Calculated properties

amorphous In-Ga oxide (In:Ga = 1:2), Ga atom (bonded to 4 O at 1.85 to 1.91 Å), defect-free, quenched sample 1 | HSE06 on r2SCAN geometries (remark: such values missed their lab check; a learned potential made the glass) | ⁷¹Ga quadrupole coupling C_Q (eQV_zz/h): 15.3 MHz
amorphous InGaZnO4, Ga atom (neighbours O at 1.82, 1.83 and 1.84 Å; H at 1.60 Å; nearest metal Ga at 2.84 Å; 1.6 Å from the defect) at an O vacancy holding one H (charge -1; as H on metal; the missing O was bonded to 1 Ga and 2 Zn; nearest metals Zn at 1.9 Å, Ga at 2.0 Å, Zn at 2.1 Å, Ga at 2.6 Å and Zn at 2.9 Å) | r²SCAN (remark: such values missed their lab check; a learned potential made the glass; metals trap two of the electrons, and in HSE06 such forms are almost never as stable as charge +1; includes a lasting rearrangement of the glass) | ⁷¹Ga quadrupole coupling C_Q (eQV_zz/h): -7.9 MHz | EFG tensor asymmetry: 0.43
a-In–Ga–Zn–O with cation ratio In:Ga:Zn = 1:3:6, Ga atom (bonded to 4 O at 1.82 to 1.87 Å), pristine structure from quench run 1 | r2SCAN with semicore states (remark: such values missed their lab check; a learned potential made the glass) | ⁷¹Ga quadrupole coupling C_Q (eQV_zz/h): 26.3 MHz
Ga₂O₃ in the amorphous phase, Ga atom (bonded to 5 O; 3.85 Å from the defect) at an O vacancy (charge 0; the missing O was bonded to 3 Ga; nearest metals Ga at 1.5 Å, Ga at 1.6 Å, Ga at 2.2 Å, Ga at 3.4 Å and Ga at 3.5 Å) | LAK on r2SCAN geometries (remark: such values missed their lab check; a learned potential made the glass) | ⁷¹Ga quadrupole coupling C_Q (eQV_zz/h): -11.9 MHz
a-GaZnO (Ga:Zn = 5:1), Ga atom (bonded to 4 O; 3.14 Å from the defect) at interstitial H (charge -1; as H on metal; nearest metals Ga at 1.6 Å, Ga at 2.1 Å, Ga at 3.0 Å, Ga at 3.1 Å and Zn at 3.3 Å) | LAK on r2SCAN geometries (remark: such values missed their lab check; a learned potential made the glass; usually not the lowest form at this charge; includes a lasting rearrangement of the glass; the sign means little, as η is near 1) | ⁷¹Ga quadrupole coupling C_Q (eQV_zz/h): -19.0 MHz
a-In–Ga–Zn–O with cation ratio In:Ga:Zn = 1:1:2, Ga atom (bonded to 4 O at 1.75 to 1.94 Å), pristine structure from quench run 6 | r2SCAN with semicore states (remark: such values missed their lab check; a learned potential made the glass) | ⁷¹Ga quadrupole coupling C_Q (eQV_zz/h): -36.3 MHz
a-In–Ga–Zn–O with cation ratio In:Ga:Zn = 1:3:2, Ga atom (bonded to 5 O at 1.89 to 2.03 Å), pristine structure from quench run 5 | HSE06 on r2SCAN geometries (remark: such values missed their lab check; a learned potential made the glass) | ⁷¹Ga quadrupole coupling C_Q (eQV_zz/h): 20.2 MHz
a-In–Ga–Zn–O with cation ratio In:Ga:Zn = 2:1:1, Ga atom (bonded to 4 O; 3.77 Å from the defect) at an O vacancy holding one H (charge -1; as H on metal; the missing O was bonded to 2 In and 1 Ga; nearest metals In at 1.9 Å, Ga at 2.1 Å, In at 2.3 Å, Zn at 2.7 Å and Zn at 3.2 Å) | HSE06 on r2SCAN geometries (remark: such values missed their lab check; a learned potential made the glass; it may ionize in a larger cell; metals trap two of the electrons, and in HSE06 such forms are almost never as stable as charge +1) | ⁷¹Ga quadrupole coupling C_Q (eQV_zz/h): -5.4 MHz
a-In–Ga–Zn–O with cation ratio In:Ga:Zn = 2:2:1, Ga atom (bonded to 4 O at 1.81 to 1.87 Å) (the higher in coupling of 2 such), pristine structure from quench run 8 | r²SCAN (remark: such values missed their lab check; a learned potential made the glass) | ⁷¹Ga quadrupole coupling C_Q (eQV_zz/h): 17.0 MHz | EFG tensor asymmetry: 0.34
a-In–Ga–Zn–O with cation ratio In:Ga:Zn = 1:2:1, Ga atom (bonded to 5 O at 1.82 to 2.18 Å), pristine structure from quench run 2 | r2SCAN with semicore states (remark: such values missed their lab check; a learned potential made the glass) | ⁷¹Ga quadrupole coupling C_Q (eQV_zz/h): -32.9 MHz
a-InGaO (In:Ga = 2:1), Ga atom (bonded to 4 O; 3.60 Å from the defect) at an O vacancy holding two H (charge +2; as one H on metal and a hydroxyl; the missing O was bonded to 3 In and 1 Ga; nearest metals In at 2.1 Å, Ga at 2.1 Å, In at 2.4 Å, In at 2.6 Å and In at 3.3 Å) | HSE06 on r2SCAN geometries (remark: such values missed their lab check; a learned potential made the glass) | ⁷¹Ga quadrupole coupling C_Q (eQV_zz/h): 20.4 MHz
a-In–Ga–Zn–O with cation ratio In:Ga:Zn = 2:3:1, Ga atom (neighbours O at 1.80, 1.83 and 1.86 Å; H at 1.65 Å; nearest metal Ga at 2.89 Å; 1.61 Å from the defect) at an O vacancy holding one H (charge -1; as H on metal; the missing O was bonded to 1 In and 2 Ga; nearest metals Ga at 1.6 Å, Ga at 2.2 Å, In at 2.5 Å, Ga at 2.7 Å and Ga at 3.5 Å) | r²SCAN (remark: such values missed their lab check; a learned potential made the glass; it may ionize in a larger cell; metals trap two of the electrons, and in HSE06 such forms are almost never as stable as charge +1) | ⁷¹Ga quadrupole coupling C_Q (eQV_zz/h): 14.3 MHz | EFG tensor asymmetry: 0.44
a-InGaO (In:Ga = 1:5), Ga atom (with a share of the trapped electrons; neighbours O at 1.85, 1.86 and 1.87 Å; nearest metal In at 2.48 Å; 4.38 Å from the defect) at interstitial H (charge -1; as a hydroxyl; nearest metals Ga at 2.3 Å, Ga at 2.4 Å, In at 2.6 Å, Ga at 2.8 Å and Ga at 3.0 Å) | HSE06 on r2SCAN geometries (remark: such values missed their lab check; a learned potential made the glass; metals trap two of the electrons, and in HSE06 such forms are almost never as stable as charge +1; the sign means little, as η is near 1) | ⁷¹Ga quadrupole coupling C_Q (eQV_zz/h): 19.5 MHz | EFG tensor asymmetry: 0.97
a-InGaO (In:Ga = 3:1), Ga atom (bonded to 5 O; to 4 O without the defect; 1.94 Å from the defect) at an O vacancy (charge +2; the missing O was bonded to 3 In and 1 Ga; nearest metals Ga at 1.9 Å, In at 2.3 Å, In at 2.5 Å, In at 2.5 Å and In at 3.4 Å) | r²SCAN (remark: such values missed their lab check; a learned potential made the glass; includes a lasting rearrangement of the glass) | ⁷¹Ga quadrupole coupling C_Q (eQV_zz/h): 21.8 MHz | EFG tensor asymmetry: 0.27
amorphous Ga-Zn oxide (Ga:Zn = 1:1), Ga atom (bonded to 5 O at 1.85 to 1.97 Å), defect-free, quenched sample 2 | r2SCAN with semicore states (remark: such values missed their lab check; a learned potential made the glass) | ⁷¹Ga quadrupole coupling C_Q (eQV_zz/h): 25.6 MHz
a-In–Ga–Zn–O with cation ratio In:Ga:Zn = 1:4:1, Ga atom (with a share of the trapped electrons; neighbours O at 1.82, 1.88 and 1.91 Å; nearest metal Ga at 2.63 Å; 1.57 Å from the defect) at an O vacancy (charge 0; the missing O was bonded to 1 In and 2 Ga; nearest metals Ga at 1.6 Å, Ga at 1.7 Å, In at 2.0 Å, Ga at 3.0 Å and Ga at 3.3 Å) | LAK on r2SCAN geometries (remark: such values missed their lab check; a learned potential made the glass; the sign means little, as η is near 1) | ⁷¹Ga quadrupole coupling C_Q (eQV_zz/h): 15.3 MHz | EFG tensor asymmetry: 0.97